## ordered NaIn0.5Ga0.5F3 (No. 146)
r2SCAN results
Vzz at the In nucleus: 3.30 ×10²¹ V/m²
EFG asymmetry parameter η at the In site: 0.00
magnitude of the In quadrupole coupling constant: 61.7 MHz
maximum indium nuclear quadrupole resonance (NQR) frequency: 10.3 MHz
Vzz at the Ga nucleus: 0.87 ×10²¹ V/m²
EFG asymmetry parameter η at the Ga site: 0.00

## KCd2MoF8 (No. 10)
r2SCAN+U shifted to the HSE06 gap results
589 nm refractive index along an indicatrix axis inclined at 22° to a: 1.55
refractive index at 589 nm at 23° to the c axis: 1.57
b-axis refractive index at 589 nm: 1.59

## NbNi7As2 (I4/mmm)
r2SCAN results
volume per atom: 12.8 Å³/atom

## La2Rh3IrSi4 (No. 115)
r2SCAN results
Im ε_inter at ħω = 3 eV: 11
Im ε_inter at ħω = 5 eV: 8.9

## Sr8In2Sn (No. 71)
r2SCAN results
n(In 5s) per atom summed over filled states: 1.6
EF-referenced center of mass of the occupied In 5s partial DOS: -5.22 eV
n(In 5p) per atom summed over filled states: 3.8
EF-referenced center of mass of the occupied In 5p partial DOS: -1.10 eV
n(Sn 5s) per atom summed over filled states: 1.8
EF-referenced center of mass of the occupied Sn 5s partial DOS: -7.08 eV

## C20S2F14 (No. 12)
r2SCAN+rVV10 results
electron DOS effective mass: 2.2 m₀
effective density of states in the conduction band at room temperature: 8.1e+19 cm^-3
E_CB2 − E_CB1: 1.29 eV
mh: 7.4 m₀
mh* (DOS): 5.3 m₀
effective density of states for holes at room temperature: 3.1e+20 cm^-3

## Sr2Eu2SbAsO (No. 107)
r2SCAN+rVV10 results
n(O 2p) per atom summed over filled states: 4.9
EF-referenced center of mass of the occupied O 2p partial DOS: -4.89 eV

## Ce2Ni7P4 (No. 31)
r2SCAN results
mean imaginary dielectric constant ε₂ due to interband transitions at wavelengths of 800 to 2500 nm: 36